Computed values

r²SCAN run on NdMn2Ge2 [I4/mmm] (remark: 4f moments left out) finished: magnetization M = 0.00 μB per atom [experiment: saturation moment per atom = 1.2 μB (ThCr2Si2 type, powder, 4.2 K, at 20 kOe, Faraday method)]
HSE06 run on LiBC [P63/mmc] finished: magnetization M = 0.00 μB per atom